O-doped GaAlAs<sub>2</sub> (P-4m2, 1.4×10²¹ cm⁻³, 6.25% of As sites substituted) (ordered alloy, periodic array of neutral dopants, at the undoped r2SCAN lattice, site symmetry mm2, no spin-orbit coupling) was studied in HSE06 on r²SCAN geometries (remark: not checked against measurements; another form is close in energy, and other methods may prefer it), where its calculated energy gap between the highest occupied and lowest unoccupied bands of the doped cell on the k-point mesh equals 0.124 eV.